First-principles data

r²SCAN run on monoclinic NaSbS2 (C2/c) finished: hole mass (at 10° from a) = 0.28 m_e, hole mass (along b) = 0.38 m_e, hole mass (at 10° from the normal to the ab plane) = 0.89 m_e
r2SCAN+rVV10 run on monoclinic CdO2RbTl (No. 12) finished: hole mass (at 27° from [101]) = 1.2 m_e, hole mass (along b) = 3.3 m_e, hole mass (at 19° from [10−1]) = 6.9 m_e
r2SCAN+rVV10 run on monoclinic C16H24Cl4N2Pd (No. 5) finished: hole mass (along a) = 3.8 m_e, hole mass (along b) = 10 m_e
r2SCAN+rVV10 run on monoclinic O9S2W (No. 14) finished: hole mass (normal to the bc plane) = 19 m_e, hole mass (along b) = 21 m_e
r2SCAN+rVV10 run on monoclinic C6H8CuIN2 (No. 14) finished: hole mass (at 2° from a) = 0.43 m_e, hole mass (at 2° from the normal to the ab plane) = 19 m_e
r²SCAN run on orthorhombic GeRuS (No. 31) finished: hole mass (along c) = 0.79 m_e, hole mass (along b) = 1.8 m_e, hole mass (along a) = 2.6 m_e
r²SCAN run on monoclinic cobalt(II) iodate (No. 4) finished: hole mass (at 2° from the normal to the bc plane) = 8.2 m_e, hole mass (at 2° from c) = 25 m_e, hole mass (along b) = 25 m_e
r²SCAN run on orthorhombic PaS3Sc (No. 63) finished: hole mass (along a) = 1.9 m_e, hole mass (along b) = 6.5 m_e, hole mass (along c) = 13 m_e
r2SCAN+rVV10 run on triclinic CH5SeSBr3 (No. 1) finished: hole mass (at 3° from the normal to the bc plane) = 0.13 m_e, hole mass (at 2° from [01−1]) = 1.2 m_e, hole mass (at 7° from [011]) = 8.0 m_e
r2SCAN+rVV10 run on K3GaS3 (C2/m) finished: hole mass (along b) = 2.4 m_e, hole mass (at 7° from the normal to the bc plane) = 4.0 m_e, hole mass (at 7° from c) = 10 m_e
r²SCAN run on monoclinic NaO8S2Tl (No. 12) finished: hole mass (along b) = 1.8 m_e, hole mass (at 3° from [101]) = 2.9 m_e, hole mass (at 10° from [10−1]) = 5.2 m_e
r²SCAN run on tetragonal Ag2CeLaO2Te2 (No. 99) finished: hole mass (in the ab plane) = 49 m_e
r²SCAN run on ZnBeS2 (R3m) finished: hole mass (in the ab plane) = 0.51 m_e, hole mass (along c) = 2.1 m_e
r2SCAN+rVV10 run on orthorhombic arsenic monosulfide (No. 60) finished: hole mass (along b) = 0.58 m_e, hole mass (along c) = 1.2 m_e, hole mass (along a) = 1.4 m_e
r²SCAN run on orthorhombic BeS5Sr2Zr (No. 36) finished: hole mass (along c) = 1.2 m_e, hole mass (along a) = 1.7 m_e, hole mass (along b) = 1.8 m_e
r2SCAN+U run on triclinic CoK2O8Si3 (No. 1) finished: hole mass (at 17° from the normal to the ac plane) = 32 m_e, hole mass (at 17° from c) = 41 m_e
r²SCAN run on monoclinic Cs2Mo3O12Zr (No. 15) finished: hole mass (along b) = 6.0 m_e, hole mass (along c) = 14 m_e
r2SCAN+rVV10 run on orthorhombic AuCsPo (No. 51) finished: hole mass (along a) = 0.36 m_e, hole mass (along b) = 0.71 m_e, hole mass (along c) = 0.72 m_e
r2SCAN+rVV10 run on monoclinic H6I2MgN2 (No. 12) finished: hole mass (normal to the bc plane) = 0.50 m_e, hole mass (along c) = 3.6 m_e, hole mass (along b) = 3.6 m_e
r2SCAN+U run on orthorhombic O9P2V2 (No. 62) finished: hole mass (along b) = 13 m_e, hole mass (along c) = 31 m_e, hole mass (along a) = 39 m_e
r²SCAN run on monoclinic GeK2O15Si6 (No. 9) finished: hole mass (along b) = 7.0 m_e, hole mass (at 4° from c) = 8.6 m_e
r²SCAN run on WSb2O6 (P21) finished: hole mass (at 12° from [10−1]) = 0.57 m_e, hole mass (along b) = 4.3 m_e, hole mass (at 16° from [101]) = 7.0 m_e
r2SCAN+rVV10 run on Na2TiSb2Se6 (C2/m) finished: hole mass (along b) = 0.097 m_e, hole mass (at 3° from a) = 0.22 m_e, hole mass (at 3° from the normal to the ab plane) = 2.1 m_e
r²SCAN run on rhombohedral Cs2I6O18Pt (No. 148) finished: hole mass (in the ab plane) = 7.6 m_e, hole mass (along c) = 8.4 m_e